Computed values

r²SCAN+rVV10 gives a zero-bias junction of w-Al0.67Sc0.33N(0001) with Ti-terminated TiN(111) on both sides (8 cation planes thick, ordered alloy with zigzag chains of the rarer cation, rock-salt TiN strained to fit the film, abrupt single-domain model, polarized from bottom to top, with one N moved from the film's outermost layer into the electrode at the bottom interface, one per 55 Å², neutral cell, planes counted from the interface that the polarization points away from) (remark: not checked against measurements; the electrode is strained by up to 5.6%) a mean cation Bader charge in cation plane 1 of 1.80 e, a mean cation Bader charge in cation plane 2 of 2.22 e, a mean cation Bader charge in cation plane 3 of 2.23 e, a mean cation Bader charge in cation plane 4 of 2.23 e, a mean cation Bader charge in cation plane 5 of 2.23 e and a mean cation Bader charge in cation plane 6 of 2.23 e.
r²SCAN+rVV10 gives (001)-oriented polar orthorhombic Hf0.5Zr0.5O2 (space group Pca2_1) between short-circuited titanium-terminated TiN(111) electrodes (8 cation planes thick, ordered alloy, rock-salt TiN strained to fit the film, abrupt single-domain model, polarization counted from cubic fluorite, polarized from bottom to top, with one added H atom between cation planes 1 and 2 from the bottom, one per 79 Å², neutral cell, planes counted from the interface that the polarization points away from) (remark: not checked against measurements; the defect may be spread over several sites; the film became distorted at an interface) a mean cation Bader charge in cation plane 1 of 2.24 e, a mean cation Bader charge in cation plane 2 of 2.66 e, a mean cation Bader charge in cation plane 3 of 2.67 e, a mean cation Bader charge in cation plane 4 of 2.67 e, a mean cation Bader charge in cation plane 5 of 2.67 e and a mean cation Bader charge in cation plane 6 of 2.64 e.
r²SCAN+rVV10 predicts that a shorted Hf0.5Zr0.5O2-based FeCAP (Pca21 phase, (111) orientation) with Pt(111) electrodes (6 cation planes thick, ordered alloy, fcc Pt strained to fit the film, abrupt single-domain model, polarization counted from cubic fluorite, with 1 O added for each outermost cation at its top interface, polarized toward the top interface, planes counted from the interface that the polarization points away from) (remark: not checked against measurements; an electrode reconstructed) has a mean cation Bader charge in cation plane 1 of 2.62 e, a mean cation Bader charge in cation plane 2 of 2.67 e, a mean cation Bader charge in cation plane 3 of 2.67 e, a mean cation Bader charge in cation plane 4 of 2.67 e, a mean cation Bader charge in cation plane 5 of 2.67 e and a mean cation Bader charge in cation plane 6 of 2.67 e.